reaction Ir(EtCp)(chd)* → Ir(EtCp)* + chd* on Ir(211) precovered with 5.5 H per nm², 1.82 nm² cell, chd: 1,3-cyclohexadiene by rev-vdW-DF2 (remark: DFT didn't follow the whole path; the saddle is mainly another motion than the bond's breaking) -> Ir-C bond length in the transition state (breaking bond) 3.56 angstrom, ν‡ (magnitude of the imaginary frequency, fixed slab) 151 cm⁻¹, Q_ads^TS (Bader, net) -0.24 e, ΔZPE‡ (forward) -0.14 eV